First-principles data

Within HISS, the hafnium-hydrogen pair (Hf_{Al}–H_{i}) in α-Al2O3 (net spin 0 μB at charge 0 and 1 μB at charge -1) (remark: from an extrapolated curve; such barriers missed their lab check, and real ones can be far lower) is found to have a classical capture barrier from the configuration-coordinate curves (electron capture at charge 0) of 0.00 eV.
Within DFT (r2SCAN), the lithium-fluorine pair (Li_{Ga}–F_{i}) in wurtzite GaN (P6_3mc) (net spin 0 μB at charge +1 and 1 μB at charge 0) (remark: the same atoms are lower as another defect; the spin is unsure; may be a broken-symmetry spin state; the carrier changes its orbital on the way; one charge would lose its carrier to a band; from an extrapolated curve; such barriers missed their lab check, and real ones can be far lower) is found to have a classical capture barrier from the configuration-coordinate curves (hole capture at charge 0) of 0.16 eV and a Marcus capture barrier (hole capture at charge 0) of 0.14 eV.
Cadmium on a lattice site in Si-I (net spin 1 μB at charge -1 and 0 μB at charge -2) was studied in DFT (r2SCAN) (remark: the carrier changes its orbital on the way; from an extrapolated curve; such barriers missed their lab check, and real ones can be far lower), where its classical capture barrier from the configuration-coordinate curves (hole capture at charge -2) equals 1.58 eV.
Ag on Sn's site in rutile SnO2 (P42/mnm) (net spin 0 μB at charge +1 and 1 μB at charge 0) was studied in DFT (r2SCAN) (remark: from an extrapolated curve; such barriers missed their lab check, and real ones can be far lower), where its classical capture barrier from the configuration-coordinate curves (electron capture at charge +1) equals 0.23 eV.
The sulfur-hydrogen pair (S_{O}–H_{i}) in beta-Ga2O3 (C2/m) (on the O site with 3 Ga neighbours at a mean 1.91 Å, net spin 0 μB at charge +3 and 1 μB at charge +2) was studied in HISS (remark: a lower electronic state was found; one charge is never the lowest (negative U); the pair isn't bound at some charges; one vibration describes it poorly; the host also self-traps holes; such barriers missed their lab check, and real ones can be far lower), where its classical capture barrier from the configuration-coordinate curves (hole capture at charge +2) equals 0.28 eV.
The nitrogen-oxygen pair (N_{C}–O_{C}) in 4H-SiC (on the hexagonal site of C and the quasi-cubic site of C, net spin 1 μB at charge 0 and 0 μB at charge -1, in a metastable form at charge -1) was studied in DFT (r2SCAN) (remark: one charge is never the lowest (negative U); one charge would lose its carrier to a band; such barriers missed their lab check, and real ones can be far lower), where its classical capture barrier from the configuration-coordinate curves (electron capture at charge 0) equals 0.22 eV.
Within HISS, the carbon-copper pair (C_{O}–Cu_{i}) in alpha-quartz SiO2 (net spin 1 μB at charge 0 and 0 μB at charge -1, in a metastable form at charge -1) (remark: such barriers missed their lab check, and real ones can be far lower) is found to have a classical capture barrier from the configuration-coordinate curves (electron capture at charge 0) of 0.62 eV and a Marcus capture barrier (electron capture at charge 0) of 0.53 eV.
A substitutional platinum impurity at the magnesium site in MgO (Fm-3m) (net spin 0 μB at charge +2 and 1 μB at charge +1) was studied in DFT (r2SCAN) (remark: the carrier changes its orbital on the way; from an extrapolated curve; such barriers missed their lab check, and real ones can be far lower), where its classical capture barrier from the configuration-coordinate curves (electron capture at charge +2) equals 0.73 eV.
A substitutional sodium impurity at the indium site in bixbyite In2O3 (Ia-3) (on the In site with 6 O neighbours at a mean 2.19 Å, net spin 1 μB at charge +1 and 0 μB at charge 0) was studied in HISS (remark: the same atoms are lower as another defect; the carrier changes its orbital on the way; such barriers missed their lab check, and real ones can be far lower), where its classical capture barrier from the configuration-coordinate curves (electron capture at charge +1) equals 0.26 eV and its Marcus capture barrier (electron capture at charge +1) equals 0.51 eV.
Ga on Zn's site next to Zn on Ga's site in InGaZnO4 (P2/m) (with its cations ordered, net spin 1 μB at charge +1 and 0 μB at charge 0, in a metastable form at charge 0) was studied in DD-r²SCAN (remark: the carrier changes its orbital on the way; from an extrapolated curve; such barriers missed their lab check, and real ones can be far lower), where its classical capture barrier from the configuration-coordinate curves (hole capture at charge 0) equals 0.00 eV.
Within HISS, a substitutional niobium impurity at the indium site in zincblende InP (F-43m) (net spin 0 μB at charge +2 and 1 μB at charge +1) (remark: from an extrapolated curve; such barriers missed their lab check, and real ones can be far lower) is found to have a classical capture barrier from the configuration-coordinate curves (electron capture at charge +2) of 2.14 eV.
Within DFT (r2SCAN), a substitutional silver impurity at the zirconium site in monoclinic ZrO2 (net spin 0 μB at charge +1 and 1 μB at charge 0) (remark: the same atoms are lower as another defect; the spin is unsure; one charge is never the lowest (negative U); the carrier changes its orbital on the way; one vibration describes it poorly; from an extrapolated curve; such barriers missed their lab check, and real ones can be far lower) is found to have a classical capture barrier from the configuration-coordinate curves (electron capture at charge +1) of 0.11 eV and a Marcus capture barrier (electron capture at charge +1) of 0.14 eV.
Within DD-r²SCAN, Ge on Y's site in cubic Y2O3 (Ia-3) (on the Y site with 6 O neighbours at a mean 2.28 Å, net spin 0 μB at charge +1 and 1 μB at charge 0) (remark: one charge is never the lowest (negative U); the carrier changes its orbital on the way; one vibration describes it poorly; from an extrapolated curve; such barriers missed their lab check, and real ones can be far lower) is found to have a classical capture barrier from the configuration-coordinate curves (electron capture at charge +1) of 0.02 eV and a Marcus capture barrier (electron capture at charge +1) of 0.04 eV.
Within hybrid DFT (HSE06), a substitutional germanium impurity at the lanthanum site in hexagonal La2O3 (P-3m1) (net spin 0 μB at charge +1 and 1 μB at charge 0) (remark: one charge is never the lowest (negative U); the host also self-traps holes; such barriers missed their lab check, and real ones can be far lower) is found to have a classical capture barrier from the configuration-coordinate curves (hole capture at charge 0) of 0.71 eV.
Within HISS, N on O's site next to Ta on Hf's site in monoclinic HfO2 (P21/c) (on the O site with 3 Hf neighbours at a mean 2.08 Å, net spin 1 μB at charge +3 and 0 μB at charge +2, in a metastable form at charge +3) (remark: one charge is never the lowest (negative U); the pair isn't bound at some charges; the host also self-traps holes; such barriers missed their lab check, and real ones can be far lower) is found to have a classical capture barrier from the configuration-coordinate curves (hole capture at charge +2) of 0.03 eV and a Marcus capture barrier (hole capture at charge +2) of 0.03 eV.
Ir on Zn's site in wurtzite ZnO (P63mc) (net spin 1 μB at charge +2 and 2 μB at charge +1) was studied in HISS (remark: the carrier changes its orbital on the way; from an extrapolated curve; such barriers missed their lab check, and real ones can be far lower), where its classical capture barrier from the configuration-coordinate curves (hole capture at charge +1) equals 0.09 eV.